{"compound": "Al7P4Sb2As", "space_group": "P1", "method": "PBEsol", "hardness (Vickers, empirical estimate) [GPa]": 5.875, "polycrystalline longitudinal sound velocity [km/s]": 6.200, "transverse sound velocity vt of the polycrystalline aggregate [km/s]": 3.457, "Debye temperature (elastic) [K]": 403.0}
{"compound": "Al5AsP3Sb", "space_group": "Cm", "method": "PBEsol", "hardness (Vickers, empirical estimate) [GPa]": 6.075, "polycrystalline longitudinal sound velocity [km/s]": 6.415, "transverse sound velocity vt of the polycrystalline aggregate [km/s]": 3.582, "Debye temperature (elastic) [K]": 420.7}
{"compound": "AlIn2GaP3Sb", "space_group": "Pm, #6", "method": "PBEsol", "hardness (Vickers, empirical estimate) [GPa]": 5.197, "polycrystalline longitudinal sound velocity [km/s]": 4.979, "transverse sound velocity vt of the polycrystalline aggregate [km/s]": 2.756, "Debye temperature (elastic) [K]": 313.5}
{"compound": "SnC7", "space_group": "P-43m, #215", "method": "PBEsol", "hardness (Vickers, empirical estimate) [GPa]": 30.86, "polycrystalline longitudinal sound velocity [km/s]": 10.26, "transverse sound velocity vt of the polycrystalline aggregate [km/s]": 6.219, "Debye temperature (elastic) [K]": 1025}